{"formula": "cubic Fe2CoIr", "sg": "Fm-3m", "xc": "r²SCAN+rVV10", "net magnetic moment [μB/atom]": 2.31}
{"formula": "Gd2MgSiO6", "sg": "P21/c", "xc": "PBE", "largest atomic moment [μB]": 6.80, "magnetisation [T]": 0.00, "lead of parallel spins over the best other order [meV per magnetic atom]": -3}
{"formula": "hexagonal Mg3O(CO3)2", "sg": "P-62m", "xc": "HSEsol", "volume [Å³/atom]": 10.9}
{"formula": "Fe2SiO4", "sg": "Pnma", "xc": "r2SCAN", "density [g/cm³]": 4.46, "energy above competing phases [meV/atom]": 105, "cohesive energy [eV/atom]": 5.63, "experiment": "density = 4.393 g/cm³ (fayalite, at STP)"}
{"formula": "tetragonal Li2CrSe2", "sg": "I-42d", "xc": "r²SCAN+rVV10", "formation energy [eV/atom]": -0.97}
{"formula": "U4Ir7Be6", "sg": "Im-3m", "xc": "r2SCAN", "volume [Å³/atom]": 15.2}
{"formula": "tetragonal BaAg2Al2", "sg": "I4/mmm", "xc": "PBE", "formation energy [eV/atom]": -0.23}
{"formula": "layered LiRhO2", "sg": "R-3m", "xc": "r²SCAN+rVV10", "bulk modulus [GPa]": 140}